Simulation summary

PBEsol run on palladium diselenide in No. 205, (100) face, 12.4 Å thick finished: surface energy per unit area = 0.35 J m⁻²
PBEsol run on iron nickel boride FeNiB2 in No. 26, (010) face, 7.8 Å thick finished: surface energy per unit area = 3.08 J m⁻²
r2SCAN run on C54 titanium disilicide in No. 70, (001) face, 10.6 Å thick finished: workfunction = 3.68 eV [experiment: TiSi2 (Fddd): work function 3.95 eV]
MACE-MPA-0 (machine-learned potential) run on GeHf2SnO8 in No. 115 finished: highest Γ-point phonon frequency of the simulation cell = 900.4 cm⁻¹
PBE+D3(BJ) run on ordered Ge0.5Si0.5S2 in No. 82, neutral vacant Si site (Va_Si), vs. pure elements, 30 atoms/cell (remark: doubtful: it includes the strain energy of another functional's geometry) finished: formation energy = 3.93 eV
r2SCAN run on alpha-AgGaO2 in R-3m, (11-20) surface, 7.5 Å film finished: E_vac − E_CBM = 4.27 eV
SevenNet-0 (machine-learned potential) run on Na6I5Cl in No. 12 finished: modulus of rigidity (Hill average) = 7.28 GPa, polycrystalline Young's modulus (Hill) = 18.85 GPa, highest Γ-point phonon frequency of the simulation cell = 154.9 cm⁻¹, excess enthalpy over a mechanical mixture of Fm-3m NaCl and Fm-3m NaI = 14.63 meV per atom, ν (Hill average) = 0.294, polycrystalline P-wave velocity = 2.692 km s⁻¹
r2SCAN run on K2PbPCl in No. 65, (100) face, 9.8 Å thick finished: ⟨d_NN⟩ = 2.916 Å, film thickness (nucleus to nucleus) = 7.213 Å, minimum distance between any two atoms = 2.591 Å